Calculated properties

We ran r2SCAN+rVV10 on titanium-doped HfO2 in the polar Pca2_1 phase, Ti on 12.5% of cation sites (film orientation (111), +2% biaxial strain, Hf28Ti4O64 simulation cell, one quasi-random structure) and found that its mean Born effective charge on Ti atoms is 5.36 e, its mean Born effective charge on Hf atoms is 5.26 e and its mean Born effective charge on O atoms is -2.64 e.

When an O atom (bonded to 1 In, 1 Ga and 1 Zn; 2.62 Å from the defect) at an O vacancy (charge 0; the missing O was bonded to 2 In, 1 Ga and 1 Zn; nearest metals Ga at 1.6 Å, In at 1.9 Å, Zn at 2.0 Å, In at 2.3 Å and In at 3.6 Å) in amorphous InGaZnO4 quenched at 270 K/ps is calculated with r²SCAN (remark: such values missed their lab check; a learned potential made the glass), the C_Q(¹⁷O) is 4.72 MHz and the quadrupole asymmetry parameter η is 0.43.

We ran rev-vdW-DF2//r2SCAN+rVV10 on the etch step (*O)2SnF2 + HF(g) + H2O(g) → (*O)SnF3···*OH + H2O(g) (HF adding across the Sn-O back bond, with H2O as the proton's relay; once the site has reacted with 1 HF; Sn in place of the reacting Si atom; the site also has a dative bond to *OH) on (101)-oriented α-cristobalite SiO2 with 4.9 single surface silanol groups per square nanometer (simulation cell of 1.63 nm²) (remark: not checked against measurements; a lower adsorbed state, with the proton already passed, may exist) and found that its simultaneous adsorption energy of both reactant molecules (below zero when bound) is -1.34 eV.

When an interstitial O2 molecule in a-GaZnO with Ga:Zn = 5:1 (site: beside a void, form at q = 0: triplet O2, metal bonds: none on either O, E_C − E_F = 0 eV, reference: O2(g)) is calculated with HSE (remark: a learned potential made the glass; not checked against measurements, and a related check on crystals missed; without dispersion; one site in one model), the formation energy of the defect in the 0 charge state is 1.06 eV, the formation energy of the defect in the -1 charge state is -0.02 eV and the formation energy of the defect in the -2 charge state is -0.61 eV.

We ran RPBE ΔSCF on r2SCAN+rVV10 geometries on an O atom (bonded to H and C, and to Si of the surface) of intact adsorbed EtOH on clean (010) face of orthorhombic NiSi (Pnma, shortest axis b) (surface concentration Γ = 0.89 nm⁻²) (remark: its lab check passed, but had no case like this; the thin slab distorts; the surface is metastable, as it has a lower form) and found that its O 1s binding energy (referenced to the Fermi level, calibrated to one measured line) is 533.83 eV.

When a free pair of neutral bromine and technetium atoms (ΔE = E_pair − ΣE_atom, lowest electronic state identified) is calculated with scalar-relativistic LDA (remark: not checked against measurements), the interatomic potential at 2.2 Å is -4.131 eV.

When Zn(acac)2 on hydroxyl-terminated α-Al2O3(0001) with 15.3 nm⁻² bridging OH (associative (non-dissociative) adsorption at 0.73 nm⁻²) is calculated with rev-vdW-DF2//r2SCAN+rVV10 (remark: not checked against measurements), the energy of adsorption, negative when adsorption is favorable is -1.75 eV.

We ran HSE on CaPt2Ge2 (P4/nmm) (r2SCAN-relaxed structure) and found that its ballistic conductance per unit area across the (001) plane is 0.215 ×10¹⁵ S/m², its ballistic conductance per unit area across the (100) plane is 0.664 ×10¹⁵ S/m², its ballistic conductance per unit area across the (110) plane is 0.664 ×10¹⁵ S/m², its ballistic conductance per unit area across the (101) plane is 0.629 ×10¹⁵ S/m² and its ballistic conductance per unit area across the (111) plane is 0.645 ×10¹⁵ S/m².

We ran r2SCAN+rVV10 on the reaction PH3(g) → PH2* + H* (dissociative adsorption) at the two atoms of one dimer (bare Si and bare Si) on clean Si0.75Ge0.25(001)-(2×1) (A = 2.41 nm² per surface cell) (remark: one random arrangement of the alloy) and found that its zero-point energy correction to the activation energy from the adsorbed state is -0.10 eV, its ZPE correction to the apparent activation barrier, measured from the separated reactants is 0.00 eV, its ZPE correction to the adsorption energy of the unreacted adsorbed state is 0.09 eV and its ZPE(product) − ZPE(separated reactants) is 0.06 eV.

When an individual ruthenium atom adsorbed on the (100) surface of copper under an equibiaxial compressive strain of 3% is calculated with transition-state theory on RPBE with r2SCAN+rVV10's prefactor (remark: not checked against measurements), the hopping rate per path in the easiest direction at 25 °C is 5.0 s⁻¹, the hopping rate per path in the easiest direction at 100 °C is 1200 s⁻¹, the hopping rate per path in the easiest direction at 250 °C is 640000 s⁻¹ and the hopping rate per path in the easiest direction at 400 °C is 2.1e+07 s⁻¹.

We ran rev-vdW-DF2 on the reaction CH2CH* → C2H2* + H* on Ru(0001) (remark: not checked against measurements) and found that its reaction energy for separately adsorbed reactants and products is -0.55 eV.

We ran r2SCAN+rVV10 on Cr/1H-MoTe2 monolayer with one upper-face Te monovacancy (one Cr atom, no substrate) (adsorbed state for incidence from below) (remark: this method missed its lab check) and found that its height above the mid-plane of the sheet is -3.35 Å.